When the point defect Sn_Sb in MgCuSb (Cmc2₁, No. 36) (substituted fraction x = 1/8) is calculated with PBEsol, the D(E) averaged from about 0.4 eV below to about 0.4 eV above EF is 0.157 states/eV per atom.
When Zr₈Zn₃CdO₂ (P1, No. 1) is calculated with HSE06, the D(E) averaged from about 0.4 eV below to about 0.4 eV above EF is 0.526 states/eV per atom and the mixing energy relative to Zr₄Zn₂O and Zr₄Cd₂O in the C2/m structure is 9.496 meV atom⁻¹.
When the point defect Oᵢ× in PtNb₂Se₆ (C2/m, No. 12) (periodic cell with 27 atoms) is calculated with r2SCAN, the D(E) averaged from about 0.4 eV below to about 0.4 eV above EF is 0.200 states/eV per atom.
When the point defect Ca_Mg in Mg₂NiAl₃ (P6₃/mmc, No. 194) (25% Ca-doped) is calculated with LDA, the D(E) averaged from about 0.4 eV below to about 0.4 eV above EF is 0.371 states/eV per atom.
We ran LDA on Ti₂WCo₃Al₂Ge (Pm, No. 6) and found that its D(E) averaged from about 0.4 eV below to about 0.4 eV above EF is 0.780 states/eV per atom.
We ran r2SCAN on Ba2Ga3Sn (Pmm2) and found that its D(E) averaged from about 0.4 eV below to about 0.4 eV above EF is 0.419 states/eV per atom.
When Ni2AuCu8 (C2/m) is calculated with r2SCAN, the D(E) averaged from about 0.4 eV below to about 0.4 eV above EF is 0.489 states/eV per atom.
When the point defect S_C (site 1 of 2) in Si₆C (R3m, No. 160) (substituted fraction x = 1/8) is calculated with AM05, the D(E) averaged from about 0.4 eV below to about 0.4 eV above EF is 0.074 states/eV per atom.